{"compound": "amorphous indium gallium zinc oxide with an atomic ratio of In:Ga:Zn = 4:1:1", "system": "O atom (bonded to 3 In and 1 Zn; 3.20 Å from the defect) at interstitial H (charge +1; as a hydroxyl; nearest metals Ga at 2.5 Å, In at 2.5 Å, In at 2.5 Å, Zn at 2.7 Å and In at 3.3 Å)", "method": "LAK on r2SCAN geometries", "remark": "such values missed their lab check; a learned potential made the glass", "¹⁷O NMR quadrupolar coupling parameter C_Q [MHz]": -1.28}
{"compound": "Au_3/α-cristobalite SiO₂(101) with 4.9 single Si–OH groups per nm²", "system": "lowest form found, unreacted with the surface", "method": "rev-vdW-DF2", "remark": "the same calculation in r2SCAN+rVV10 missed its lab check; may include a change of the surface itself", "ΔE for detaching one adatom to infinite separation on the surface [eV]": 0.99}
{"compound": "reaction Ti(cyclo[CCHCHCHCH])* → Ti* + cyclo[CCHCHCHCH]* on Al-terminated γ-TiAl(110)", "method": "rev-vdW-DF2", "transition-state Ti–C bond length for the bond being broken [Å]": 3.93, "transition-state imaginary-mode wavenumber with immobile slab atoms, sign dropped [cm-1]": 47, "q_ads(TS), net Bader charge [e]": -1.15, "zero-point vibrational energy correction to the forward reaction barrier [eV]": -0.05}
{"compound": "CH₂CHC(O)CHC* dissociation to CHCHC(O)CHC* + H* at the (0001) surface of ruthenium", "method": "r2SCAN+rVV10//rev-vdW-DF2", "remark": "not checked against measurements", "reaction energy with each species adsorbed separately [eV]": -0.27}
{"compound": "the reaction Al(iPr-amd)Cl2* → AlCl2* + iPr-amd* on Al/Ni-terminated NiAl(110)", "system": "iPr-amd: N,N'-diisopropylacetamidinate", "method": "harmonic transition-state theory on RPBE//rev-vdW-DF2", "log10 of the reverse rate coefficient in s⁻¹ per surface site at 300 °C, for unit coverages of the reacting species": 7.6, "log10 γ at 300 °C, γ = reaction probability per gas-surface collision": -20.3}
{"compound": "Σ29 (423)[11-2] symmetric tilt grain boundary in rock-salt MgO", "method": "HSE06", "remark": "from thin grains and few k-points, so it can be tenths of an eV off", "calculated band-gap energy [eV]": 4.93, "highest occupied level minus bulk valence band maximum [eV]": 0.28, "lowest unoccupied state relative to the bulk CB minimum [eV]": -1.33}
{"compound": "AlH(CH₃)F* fragmentation step giving AlHF* + CH₃* on a RhAl(110) slab with an Al/Rh mixed termination", "method": "r2SCAN+rVV10//rev-vdW-DF2", "remark": "this method puts whole depositions too far uphill; a bond is so stretched that an adsorbate may be little more than its pieces", "reaction energy with each species adsorbed separately [eV]": 0.26}
{"compound": "the gas-phase reaction AlH2(vinyl) → AlH + C2H4", "method": "ωB97M-V", "modulus of the imaginary harmonic frequency of the transition structure [cm-1]": 1328, "length of the Al-H bond being cleaved at the first-order saddle point [Å]": 1.621, "length of the Al-C bond being cleaved at the first-order saddle point [Å]": 2.074, "C···H separation in the TS structure for the nascent bond [Å]": 1.623}
{"compound": "low-density a-InGaZnO₄ model with ρ = 5.24 g·cm⁻³", "system": "Ga atom (with a share of the trapped electrons; neighbours O at 1.91, 1.92 and 1.92 Å; nearest metal Zn at 2.51 Å; 1.6 Å from the defect) at an O vacancy (charge 0; the missing O was bonded to 1 Ga and 3 Zn; nearest metals Ga at 1.6 Å, Zn at 1.7 Å, Zn at 2.5 Å, Zn at 2.6 Å and Zn at 3.7 Å)", "method": "r²SCAN", "remark": "not checked against measurements; a learned potential made the glass; with the core hole its sign may differ", "ΔE_B(Ga 1s, initial state) with respect to the pristine-film Ga average [eV]": 0.08, "change in the atom's initial-state Ga 1s binding energy on introducing the defect [eV]": -0.20}
{"compound": "gaseous BMe(NH2)2", "system": "name: diamino(methyl)borane", "method": "B2GP-PLYP-D3(BJ)//ωB97X-D3(BJ)", "vertical IP [eV]": 9.21}
{"compound": "amorphous In-Zn mixed oxide with a molar In-to-Zn ratio of 5:1", "system": "O atom (bonded to 2 In and 2 Zn at 1.94 to 2.30 Å), defect-free, quenched sample 1", "method": "r²SCAN", "remark": "such values missed their lab check; a learned potential made the glass", "¹⁷O NMR quadrupolar coupling parameter C_Q [MHz]": 1.84, "electric field gradient asymmetry parameter": 0.55}
{"compound": "boron nitride", "space_group": "#216", "system": "diffusion of interstitial F, path: the lowest for long-range travel, charge +1", "method": "DD-r2SCAN", "remark": "depends on the cell's size; not checked against measurements", "migration energy [eV]": 1.64, "activation volume for migration (positive when the barrier increases with pressure) [Å^3]": 2.7, "biaxial strain sensitivity of the activation energy for migration, (001) plane, tension positive, signed minimum over orientations [meV/%]": -159, "rate of change of the diffusion barrier with equibiaxial tensile strain in the (001) plane, highest value over orientations [meV/%]": -12, "minimum strain derivative of the migration barrier over orientations, uniaxial stress along [110] (tensile strain positive) [meV/%]": -192, "(∂E_m/∂ε)_max over orientations, uniaxial stress along [110], tension positive [meV/%]": 179}
{"compound": "gas-phase reaction CuCp(C2Me2) → CuCp + butyne", "system": "C2Me2: 2-butyne, butyne: 2-butyne", "method": "a collision-limit estimate on CCSD(T)//PBE0-D3(BJ)", "remark": "not checked against measurements", "upper bound on log10(k∞/s⁻¹) at 200 °C": -3.4, "upper bound on log10(k∞/s⁻¹) at 300 °C": 0.2, "upper bound on log10(k∞/s⁻¹) at 400 °C": 2.7}
{"compound": "reaction Rh(acac)(CO)2* + O* → Rh(CH3C(O)CHC(CH2)O)(CO)2* + OH* on Rh(111) precovered with 7.6 O per nm²", "system": "1.57 nm² cell, acac: acetylacetonate", "method": "optB88-vdW//rev-vdW-DF2", "remark": "the same calculation in rev-vdW-DF2 missed its lab check on clean surfaces' barriers; the layer rearranges into a higher form than its reference, and a lower one may exist; the search may have missed a lower arrangement of the layer; the clean surface's cell may differ in width", "transition-state destabilization relative to the clean surface, both energies referenced to the gas (positive = less stable) [eV]": 2.63}
{"compound": "CH₃N(CH₃)CH₂CHN(CH₃)CH₃ on Co(0001)", "method": "rev-vdW-DF2", "adsorbate net charge from Bader charge analysis [e]": -0.28, "Δφ on adsorption at 0.85 nm² per adsorbate [eV]": -1.91, "harmonic ν_max of the adsorbate [cm-1]": 3007}
{"compound": "gaseous AlBr3(NHMe2)⁻", "system": "doublet, anion of: tribromo(dimethylamine)aluminium", "method": "ωB97X-D3(BJ)", "shortest centre–ligand Al–Br bond distance [Å]": 2.385, "longest Al–Br distance from the central atom to a ligand [Å]": 2.598, "R_Al–N [Å]": 2.085, "smallest Br–Al–Br valence angle [degrees]": 100, "largest angle subtended at Al by two Br atoms [degrees]": 156, "smallest ∠(Br–Al–N) [degrees]": 82}